According to r²SCAN+U, the sodium lithium manganese chloride NaLi₂₃Mn₄Cl₃₂ (C2/m, No. 12) has a G-modulus of 19 GPa and a Young's modulus (Y) of 48 GPa. According to r2SCAN, the magnesium mercury rhodium sulfide Mg₈Hg₃RhS₁₂ (P1, No. 1) has a G-modulus of 19 GPa and a Young's modulus (Y) of 52 GPa. At the r²SCAN+rVV10 level, AlAgTeS (Cc, No. 9) shows a G-modulus of 18 GPa and a Young's modulus (Y) of 49 GPa. According to r2SCAN, the yttrium zirconium niobium oxide Y₅ZrNbO₁₂ (P1, No. 1) has a G-modulus of 75 GPa and a Young's modulus (Y) of 195 GPa. According to r2SCAN, the copper beryllium selenide CuBe₃₅Se₃₆ (Cm, No. 8) has a G-modulus of 26 GPa and a Young's modulus (Y) of 68 GPa. At the r²SCAN+rVV10 level, the strontium nitride Sr₃N₂ (Ia-3, No. 206) shows a G-modulus of 24 GPa and a Young's modulus (Y) of 62 GPa. At the r2SCAN level, the Pd-Ag compound Pd₈Ag (I4/mmm, No. 139) shows a G-modulus of 52 GPa and a Young's modulus (Y) of 140 GPa. According to r²SCAN+U, the potassium nickel oxide K₄Ni₃O₆ (P1, No. 1) has a G-modulus of 18 GPa and a Young's modulus (Y) of 48 GPa. According to r2SCAN, the vanadium iron germanide V₂Fe₃Ge (P6₃/mmc, No. 194) has a G-modulus of 81 GPa and a Young's modulus (Y) of 200 GPa. According to r²SCAN+rVV10, Al₈Sb₇N (F-43m, No. 216) has a G-modulus of 26 GPa and a Young's modulus (Y) of 68 GPa. At the r²SCAN+rVV10 level, Ta2Ni3S8 (Pbam) shows a G-modulus of 34 GPa and a Young's modulus (Y) of 80 GPa. According to r²SCAN+rVV10, the silver zinc fluoride Ag₃ZnF₆ (P2₁/c, No. 14) has a G-modulus of 14 GPa and a Young's modulus (Y) of 40 GPa. At the r2SCAN level, Mg2InN (P63/mmc) shows a G-modulus of 23 GPa and a Young's modulus (Y) of 61 GPa. At the r2SCAN level, MnPt5As (P4/mmm) shows a G-modulus of 74 GPa and a Young's modulus (Y) of 198 GPa. According to PBEsol, the Sc-Ru-In compound Sc₂RuIn (P4/mmm, No. 123) has a G-modulus of 54 GPa and a Young's modulus (Y) of 138 GPa. According to r2SCAN, the copper tin antimonide CuSn₂Sb₃ (Cc, No. 9) has a G-modulus of 24 GPa and a Young's modulus (Y) of 62 GPa. According to r2SCAN, CuPbAsO₄ (P-1, No. 2) has a G-modulus of 18 GPa and a Young's modulus (Y) of 45 GPa. At the r2SCAN level, Heusler SnPd₂Sc shows a G-modulus of 38 GPa and a Young's modulus (Y) of 103 GPa. At the r2SCAN level, RbGe₃As₃ (Pnma, No. 62) shows a G-modulus of 12 GPa and a Young's modulus (Y) of 28 GPa. At the r2SCAN level, the calcium manganese ruthenium oxide Ca₂₄MnRu₅O₃₆ (P-3, No. 147) shows a G-modulus of 62 GPa and a Young's modulus (Y) of 158 GPa. According to PBEsol, La3Ni2Sn3 (Cmcm) has a G-modulus of 32 GPa and a Young's modulus (Y) of 85 GPa. At the r²SCAN+rVV10 level, Rb4MgCl6 (R-3c) shows a G-modulus of 12 GPa and a Young's modulus (Y) of 30 GPa. According to r2SCAN, the calcium gallium antimonide CaGa₂Sb₂ (R-3m, No. 166) has a G-modulus of 31 GPa and a Young's modulus (Y) of 76 GPa. According to r2SCAN, B3 AlP has a G-modulus of 52 GPa and a Young's modulus (Y) of 130 GPa. At the r2SCAN level, the Tm-Fe-Tl compound Tm₆Fe₂Tl (Immm, No. 71) shows a G-modulus of 31 GPa and a Young's modulus (Y) of 80 GPa. According to r2SCAN, the titanium gallium carbide Ti₄GaC₂ (R-3m, No. 166) has a G-modulus of 73 GPa and a Young's modulus (Y) of 187 GPa. At the r2SCAN level, the cobalt tantalum oxide Co₄Ta₂O₉ (P-3c1, No. 165) shows a G-modulus of 51 GPa and a Young's modulus (Y) of 141 GPa. According to r2SCAN, NiRh2 (I4/mmm) has a G-modulus of 115 GPa and a Young's modulus (Y) of 290 GPa. According to r2SCAN, Lu3TaO7 (C2221) has a G-modulus of 91 GPa and a Young's modulus (Y) of 230 GPa. At the r²SCAN+U level, Y3VO6 (Cmc21) shows a G-modulus of 64 GPa and a Young's modulus (Y) of 167 GPa. According to r2SCAN, the Pr-Ni-Zn compound Pr₄Ni₃Zn (Pmm2, No. 25) has a G-modulus of 13 GPa and a Young's modulus (Y) of 37 GPa. Measurements on Pb (Fm-3m) find a shear modulus of 5.4 GPa and a Young's modulus of 16 GPa (thin rod). At the r²SCAN+rVV10 level, face-centered cubic Pb shows a G-modulus of 11 GPa and a Young's modulus (Y) of 32 GPa.